Computed values

Task: estimate the r2SCAN result for PtLi7 (Fm-3m) (+3% biaxial strain in the (001) plane, other dimensions held) (remark: doubtful: the k-mesh, or the interpolation on it, may be too coarse).
Answer: electronic density of states near the Fermi level (within about 0.2 eV) 0.344 states/eV per atom

Q: What does r2SCAN give for MoFe2Pt3 (P4/mmm) (-0.8% biaxial strain parallel to (001))?
A: The electronic density of states near the Fermi level (within about 0.2 eV) is 0.532 states/eV per atom, the spin polarisation in the vicinity of the Fermi level is -30.61 % and the maximum local spin moment is 3.348 Bohr magnetons.

Task: estimate the PBEsol result for V2Re7 (P-3m1) (-1.6% biaxial strain parallel to (0001)).
Answer: electronic density of states near the Fermi level (within about 0.2 eV) 0.774 states/eV per atom, elastic strain energy 13.64 meV/atom and mean in-plane stress σ_∥ (positive = tensile) -9.957 GPa

Q: What does SCAN+rVV10 give for Fe3Al2B2 (Cmmm)?
A: The electronic density of states near the Fermi level (within about 0.2 eV) is 0.371 states/eV per atom, the spin polarisation in the vicinity of the Fermi level is 52.67 % and the maximum local spin moment is 1.347 Bohr magnetons.

Q: What does r2SCAN give for Zr3O (R-3c) (ε_[11-20] = +1.5%, uniaxial)?
A: The electronic density of states near the Fermi level (within about 0.2 eV) is 0.389 states/eV per atom, the elastic strain energy is 1.831 meV/atom and the uniaxial normal stress (compression negative) is 2.162 GPa.

Task: estimate the HISS result for V6SnPb (Pm-3) (in the unit cell of V6AlSn) (remark: doubtful: the cells may be in different spin or electronic states, so their differences needn't come from the stated change).
Answer: electronic density of states near the Fermi level (within about 0.2 eV) 0.598 states/eV per atom

Q: What does PBEsol give for MnAlPb (P4/nmm)?
A: The electronic density of states near the Fermi level (within about 0.2 eV) is 0.504 states/eV per atom, the spin polarisation in the vicinity of the Fermi level is 13.39 %, the isotropic shear modulus μ (Hill approximation) is 48.11 GPa, the isotropic Young's modulus in the Voigt–Reuss–Hill (VRH) scheme is 120.0 GPa, the stiffness matrix element C11 is 133.6 GPa and the stiffness matrix element C12 is 65.44 GPa.

Q: What does AM05 give for NiGaSn2O6 (R3)?
A: The electronic density of states near the Fermi level (within about 0.2 eV) is 0.329 states/eV per atom, the spin polarisation in the vicinity of the Fermi level is -79.89 % and the maximum local spin moment is 1.296 Bohr magnetons.